Simulation summary

## Mg2Rh2Si (P4/mbm)
PET-OMat-S (machine-learned potential) results
lowest zone-center optical phonon frequency (negative if imaginary): 99.65 1/cm